DFT results

the reaction Hacac* → acac* + H* on Al/Cu-terminated η2-CuAl(001) (axes b < c < a), Hacac: acetylacetone (enol), acac: acetylacetonate
functional: r2SCAN+rVV10//rev-vdW-DF2
remark: not checked against measurements
reaction energy (each species adsorbed separately): -0.20 eV

step SiH2I2* → SiHI2* + H* on Cl-precovered CsCl-type RuSi(110) (Ru/Si termination, 7.2 Cl nm⁻²), 0.97 nm² cell
functional: rev-vdW-DF2
remark: not checked against measurements; the layer rearranges into a higher form than its reference, and a lower one may exist; an adsorbed state may be short-lived
reaction energy (each species adsorbed separately): 0.00 eV